First-principles data

compound, system, theory, remark, core-level O 1s binding-energy shift (relative to the same atom without the defect) [eV], initial-state part of the O 1s shift (relative to the same atom without the defect) [eV], final-state (screening) part of the O 1s shift (relative to the same atom without the defect) [eV]
a-SiO2/a-InGaZnO4 stack (model 2), "O atom (bonded to 1 H at 0.97 Å, 1 Ga at 1.98 Å, 1 Zn at 2.22 Å and 1 In at 2.24 Å; bonded to the added H; 3.1 Å into the amorphous InGaZnO4 from the interface) at Mg on Ga's site with added H (charge 0; 3.3 Å into the amorphous InGaZnO4 from the interface) in a stack", PBEsol ΔSCF on HSE06 geometries, atoms' shifts narrowly missed their lab check; one small model of the interface, 1.90, 1.35, 0.55